Calculated properties

compound	space group	case	theory	remark	result	lab value
δ′-Ti2N	I41/amd	+2.4% uniaxial strain along [001]	PET-MAD-S 1.6 (machine-learned potential)	-	strain energy per atom 5.475 meV atom⁻¹; σ (uniaxial, tension positive) 5.903 GPa	-
C₆H₁₄N₂	P2₁/c	+2.25% (001) biaxial strain	HSE06+D3	-	computed band gap 5.76 eV	-
Ag₂BaSe₄Tl	I4̄2m	-	GGA-PBEsol	-	average volume per atom 26.6 Å^3/atom	-
FeIr₂Mo	P4/mmm	ε_[001] = +2.4%, uniaxial	optB86b-vdW	-	average volume per atom 13.7 Å^3/atom	-
NbSSe	P3̄m1	ordered, space group P3̄m1, 38% unlike pairs	r²SCAN+D3(BJ)	-	density 5.492 g/cm3; average distance from each atom to its closest neighbor 2.514 Å; unit-cell parameter a 3.425 Å; unit cell dimension c 24.28 Å	-
BaO₈Pt₄	R3̄m	-	SevenNet-l3i5 (machine-learned potential)	-	B0 63 GPa	-
In2Ga3As5	Imm2	+3% biaxial strain in the (001) plane	HSE06	-	computed band gap 0.44 eV	Ga0.6In0.4As (alloy, F-43m): band gap = 0.9 eV (polycrystal, direct, n-type, extrapolated to 0 K, optical absorption)
As₂Au₄Ca	R3̄m	-	PET-MAD-S 1.6 (machine-learned potential)	-	average volume per atom 20.1 Å^3/atom	-
ordered Sc₀.₇₅In₀.₂₅N	C2/c	biaxially strained by +3% in the (001) plane, cell otherwise fixed	GGA-PBEsol	-	electron effective mass m* 0.41 m₀	-
BaGe₂O₃	C2/c	under an applied pressure of 2 GPa	HSE06	-	computed lowest direct band-gap energy E_dir 2.724 eV; optical transition energy (median) 6.839 eV	-
Al₅As₄InP₂	Cm	-	r²SCAN-L	doubtful	electron effective mass m* 0.35 m₀	-
Cd₅SSe₅Zn	P3m1	-3% (0001) biaxial strain	r²SCAN	-	hole eff. mass (directional harmonic avg.) 0.295 m₀; mean in-plane stress σ∥ (positive = tensile) -2.676 GPa	-
Bi₂Ga₇P₂Sb₃	R3m	under an applied pressure of 2 GPa	r²SCAN	-	average volume per atom 26.2 Å^3/atom	-
rock-salt gallium(III) phosphide	-	-	HSE06	-	computed band gap 0.00 eV	GaP (zincblende, F-43m): band gap = 2.25 eV (300 K)
C₂Cl₁₆Si₆	P1̄	-	revPBE0	-	computed lowest direct band-gap energy E_dir 6.846 eV	-
Mo₂SSe₂Te	P3m1	+1% (0001) biaxial strain	evGW@r²SCAN	-	computed band gap 0.87 eV	-